* Fr2Na2TeSe (Imma): CAM-B3LYP (remark: doubtful: it includes the strain energy of another functional's geometry) excess enthalpy over a mechanical mixture of P4/nmm FrNaTe and P4/nmm FrNaSe 9.992 meV/atom